DFT results

formula  symmetry  system  functional  remark  result
WMoSi2  P-3m1  -  PW91  -  electronic DOS in a window of about ±0.2 eV centered on the Fermi energy 0.471 states/eV per atom; Fermi velocity averaged over the Fermi surface 3.313 10⁵ m/s
δ-titanium nitride  -  -  PW91  -  electronic DOS in a window of about ±0.2 eV centered on the Fermi energy 0.428 states/eV per atom; Fermi velocity averaged over the Fermi surface 6.968 10⁵ m/s
MoReS4  Cm  -  PBE  -  electronic DOS in a window of about ±0.2 eV centered on the Fermi energy 0.444 states/eV per atom
(110)-oriented tetragonal TaCo₂Al surface  P4/mmm, No. 123  film 5.9 angstroms in thickness  r²SCAN  -  electronic DOS in a window of about ±0.2 eV centered on the Fermi energy 0.743 states/eV per atom
NbB2  -  (11-20) film, about 9 Å thick, with Hf for the outermost Nb  PBEsol  -  electronic DOS in a window of about ±0.2 eV centered on the Fermi energy 0.141 states/eV per atom
titanium monosilicide  -  (100) film, thickness ≈ 11 Å  PBE  doubtful  electronic DOS in a window of about ±0.2 eV centered on the Fermi energy 0.642 states/eV per atom
cubic iron  Fm3̄m, No. 225  -  r2SCAN+rVV10  doubtful  electronic DOS in a window of about ±0.2 eV centered on the Fermi energy 1.611 states/eV per atom; Fermi velocity averaged over the Fermi surface 3.749 10⁵ m/s
(010)-oriented orthorhombic WMo surface  Cmmm, No. 65  film 4.5 angstroms in thickness  r2SCAN+rVV10  -  electronic DOS in a window of about ±0.2 eV centered on the Fermi energy 0.929 states/eV per atom
(112̄0)-oriented rhombohedral AuSbTe₂ surface  R3m, No. 160  film 6.2 angstroms in thickness  PBE  -  electronic DOS in a window of about ±0.2 eV centered on the Fermi energy 0.500 states/eV per atom
(101̄0)-oriented NiAs-type titanium monosulfide surface  -  film 11.1 angstroms in thickness  PBE  -  electronic DOS in a window of about ±0.2 eV centered on the Fermi energy 0.831 states/eV per atom
SrLa  -  (11-20) film, thickness of about 12 Å, with substitution of the outermost Sr by Na  PBE+D4  -  electronic DOS in a window of about ±0.2 eV centered on the Fermi energy 1.573 states/eV per atom
(010)-oriented MnP-type platinum monogermanide surface  Pnma, No. 62  film 3.7 angstroms in thickness  revPBE  doubtful  electronic DOS in a window of about ±0.2 eV centered on the Fermi energy 0.321 states/eV per atom